YAl₃N₄ (Cm), substitutional Ga impurity at the Y site, chemically ordered alloy / HSE (remark: a charge may not be stable; the carriers may be the host's own) / highest thermodynamically stable charge state: 2 e
free pair of neutral indium atoms, for the lowest-energy unrestricted determinant found / scalar-relativistic r²SCAN / ⟨S²⟩ value at R = 1.4 Å: 2.01 / ⟨S²⟩ value at R = 1.5 Å: 2.01 / ⟨S²⟩ value at R = 1.6 Å: 2.01 / ⟨S²⟩ value at R = 1.8 Å: 2.01 / ⟨S²⟩ value at R = 2 Å: 2.01 / ⟨S²⟩ value at R = 2.2 Å: 2.01
tetragonal (P42/nmc) HfO2 with Sc on 6.25% of the cation sites, compensating vacancies on 1.56% of the O sites and uncompensated vacancies on 3.12% of the O sites, stress-free, one quasi-random Hf30Sc2O61 cell / GGA-PBEsol (remark: not checked against measurements; the tetragonal cell is distorted, and is tetragonal only on average) / min(a_pc, b_pc, c_pc): 5.040 angstrom / pseudocubic lattice parameter b_pc, with a_pc ≤ b_pc ≤ c_pc: 5.081 angstrom / longest cell edge in the pseudocubic setting: 5.129 angstrom
substrate-free Hf₀.₅Zr₀.₅O₂ film with a thickness of 5 cation layers, cut parallel to the (111) plane of the polar Pca21 crystal, polar axis c, Hf and Zr in alternate planes, with 1 × (O replaced by N on the positive face and O replaced by F on the negative face) per 45 Å² cell / r²SCAN+rVV10 (remark: not checked against measurements; the k-mesh can miss a band edge) / electron affinity E_vac − E_C (bulk E_C, surface with positive bound polarization charge): 2.35 eV / electron affinity E_vac − E_C (bulk E_C, surface with negative bound polarization charge): 2.61 eV
amorphous SiO2 with one OH group to six Si (modelled as Si36O75H6), one HCl molecule, at one cell's bottleneck, in a ring of 10 Si and 10 O atoms, centred 2.24 Å from the nearest atom of the undisturbed glass, closest contact H to O 2.12 Å / transition-state theory on r²SCAN+rVV10 (remark: not checked against measurements; the glass is a bond-switching model; may hold only below about 10^5 Pa; uncertain by an order of magnitude or more; a real film may be far more permeable) / log10 permeability coefficient (mol m⁻¹ s⁻¹ Pa⁻¹) for that cell at 25 °C, dilute gas: -23.7
amorphous oxide of In and Zn in the atomic ratio 1:1, In atom (with a share of the trapped electrons; neighbours O at 2.18, 2.23, 2.25 and 2.60 Å; nearest metal In at 3.07 Å; 1.58 Å from the defect) at an O vacancy holding one H (charge -1; as H on metal; the missing O was bonded to 2 In and 1 Zn; nearest metals In at 1.6 Å, In at 1.8 Å, Zn at 2.3 Å, In at 3.2 Å and In at 3.3 Å) / r²SCAN (remark: a learned potential made the glass; the structure isn't a minimum in HSE06; it may ionize in a larger cell; metals trap two of the electrons, and in HSE06 such forms are almost never as stable as charge +1) / defect-induced increase in the s-electron population of the atom's sphere: 0.17
c-boron arsenide, substitutional Mo impurity at the B site, charge state -1, free-carrier scattering neglected, defect concentration 1 × 10²⁰ cm⁻³ / PBEsol (partly with r²SCAN force constants) + T-matrix and Boltzmann transport (remark: the same calculation in r2SCAN missed its lab check on dopants that give free carriers; from a small supercell, whose images affect the defect strongly) / LTC at 300 K with a 20 nm boundary MFP: 17.0 W/(m·K) / LTC at 300 K with a 100 nm boundary MFP: 41.4 W/(m·K) / LTC at 300 K with a 1000 nm boundary MFP: 73.8 W/(m·K)
ZnInGaO4 (R3m), Y on Zn's site, ordered model, charge +1 / GGA-PBEsol (remark: its small supercell probably lowers the symmetry) / on-site IFC of Y (softest axis): 17.6 eV/Å² / middle eigenvalue of the on-site force-constant matrix of Y: 17.7 eV/Å² / maximum principal value of the onsite force-constant tensor Φ_ii of the yttrium atom: 21.2 eV/Å²
W_6 cluster on monolayer MoSe₂, minimum-energy configuration found, non-reacted with the surface / rev-vdW-DF2 (remark: the same calculation in r2SCAN+rVV10 missed its lab check) / ΔE per atom relative to bulk metal: 3.15 eV / cohesive energy per atom of the adsorbed cluster, including its bonding to the surface, vs. free atoms (positive = bound): 5.58 eV
polar orthorhombic HfO₂ (space group Pca2_1) with 3.12% of the cations replaced by Gd and 3.12% by Ta, stress-free, one SQS (Hf₃₀GdTaO₆₄), homogeneous switching, polar layers become spacers and spacers become polar / r²SCAN (remark: the same calculation in r2SCAN+rVV10 missed its lab check; another path to the same state is lower; real films switch at far lower fields) / E_c,int from the path's maximum slope, forward direction: 17.4 MV/cm / ideal coercive field from the steepest point of the switching energy profile, backward: 15.2 MV/cm
gaseous Mo(EtCp)(NO)⁻, quartet, anion of: (ethylcyclopentadienyl)(nitrosyl)molybdenum / ωB97M-V//ωB97X-D3(BJ) (remark: the doublet is spin-contaminated, so the true gap may differ much) / ΔE_el(quartet → doublet): 0.41 eV
bare Si(100) in the p(2×2) buckled-dimer reconstruction, surface Si atom (bonded to 3 Si, and to S of the adsorbate; 0.4 Å below the adsorbate-free surface's top heavy atom) beside reacted SF6 (split into F3S (on Si) and 3 × F (on Si)), adsorbate coverage of 0.85 per nm² / HSE06 ΔSCF on r²SCAN+rVV10 geometries (remark: its lab check passed, but had no case like this; other products may be lower) / Si 2p3/2 core-electron binding energy (CEBE) from the adsorbate-free substrate's vacuum level on a scale anchored to one measured line: 105.05 eV / E_B(Si 2p3/2) − E_B(substrate Si 2p3/2): 0.76 eV